Calculated properties

1. Hacac adsorbed on Co/Si-terminated CoSi(100), Hacac: acetylacetone (enol): detailed balance with unit sticking on rev-vdW-DF2 (remark: this method missed its lab check on binding energies) log10 of the rate constant for desorption in s⁻¹ at 200 °C 2.3, log10 of the rate constant for desorption in s⁻¹ at 300 °C 5.2, log10 of the rate constant for desorption in s⁻¹ at 400 °C 7.3
2. TaCl5 adsorbed on Al-terminated Al3Ta(110): detailed balance with unit sticking on RPBE//rev-vdW-DF2 (remark: the same calculation in rev-vdW-DF2 missed its lab check on binding energies) log10 of the rate constant for desorption in s⁻¹ at 200 °C 8.4, log10 of the rate constant for desorption in s⁻¹ at 300 °C 9.9, log10 of the rate constant for desorption in s⁻¹ at 400 °C 10.9
3. AlH2(acac) adsorbed on Al-terminated RuAl(100), acac: acetylacetonate: detailed balance with unit sticking on rev-vdW-DF2 (remark: this method missed its lab check on binding energies) log10 of the rate constant for desorption in s⁻¹ at 200 °C -10.4, log10 of the rate constant for desorption in s⁻¹ at 300 °C -5.0, log10 of the rate constant for desorption in s⁻¹ at 400 °C -1.2
4. adsorbed CF2O on Ir(211): detailed balance with unit sticking on r2SCAN+rVV10//rev-vdW-DF2 (remark: the same calculation in rev-vdW-DF2 missed its lab check on binding energies) log10 of the rate constant for desorption in s⁻¹ at 200 °C 3.2, log10 of the rate constant for desorption in s⁻¹ at 300 °C 5.5, log10 of the rate constant for desorption in s⁻¹ at 400 °C 7.2
5. Si-terminated TiSi(210) (lattice constants b < c < a) with adsorbed CH4: detailed balance with unit sticking on r2SCAN+rVV10//rev-vdW-DF2 (remark: the same calculation in rev-vdW-DF2 missed its lab check on binding energies) log10 of the rate constant for desorption in s⁻¹ at 200 °C 11.5, log10 of the rate constant for desorption in s⁻¹ at 300 °C 11.9, log10 of the rate constant for desorption in s⁻¹ at 400 °C 12.1
6. TiBr3 adsorbate on the N/Ti-terminated TiN(100) facet: detailed balance with unit sticking on RPBE//rev-vdW-DF2 (remark: the same calculation in rev-vdW-DF2 missed its lab check on binding energies) log10 of the rate constant for desorption in s⁻¹ at 200 °C -0.4, log10 of the rate constant for desorption in s⁻¹ at 300 °C 2.7, log10 of the rate constant for desorption in s⁻¹ at 400 °C 4.9
7. tmeda adsorbed on Ni(111), tmeda: tetramethylethylenediamine: detailed balance with unit sticking on rev-vdW-DF2 (remark: this method missed its lab check on binding energies) log10 of the rate constant for desorption in s⁻¹ at 200 °C 3.2, log10 of the rate constant for desorption in s⁻¹ at 300 °C 5.9, log10 of the rate constant for desorption in s⁻¹ at 400 °C 7.9
8. Ti(C6H6)2 adsorbed on Al-terminated Al3Ti(110): detailed balance with unit sticking on rev-vdW-DF2 (remark: this method missed its lab check on binding energies) log10 of the rate constant for desorption in s⁻¹ at 200 °C 9.3, log10 of the rate constant for desorption in s⁻¹ at 300 °C 10.5, log10 of the rate constant for desorption in s⁻¹ at 400 °C 11.4